First-principles data

Crystal  Symmetry  Method  DOS at EF [per eV per atom]
tetragonal BaSrAg  I4mm  DFT (r2SCAN)  0.81
rhombohedral Y₂PtSe  R3̄m  DFT (r2SCAN)  0.71
cubic PdPtCuIn  F4̄3m  DFT (r2SCAN)  0.38
rhombohedral SrAg₄Sb₂  R3̄m  DFT (r2SCAN)  0.12